1. SnO₂ (tetragonal, P42/mnm) with 4.17% V occupancy of the Sn site (1.1×10²¹ cm⁻³), periodic charge-neutral doping, pristine r2SCAN lattice constants, SOC not included: LAK on r2SCAN geometries (remark: not checked against measurements) mean energy of the second-lowest minority-spin V d level in the conduction band (above the valence band edge) 3.85 eV, bottom of the second-lowest minority-spin V d level in the conduction band (above the valence band edge) 3.74 eV, top of the second-lowest minority-spin V d level in the conduction band (above the valence band edge) 3.96 eV, filling of the second-lowest minority-spin V d level in the conduction band 0.0 %, share on V of the second-lowest minority-spin V d level in the conduction band 72 %